When CuZn22GaMo8N32 [Cm] is calculated with r²SCANh, the magnetic moment is 0.00 μB per atom.